First-principles data

Ca3Mg3Zn2 (space group P-62m) by DFT-HSE06 => calculated electronic band gap 0.0 eV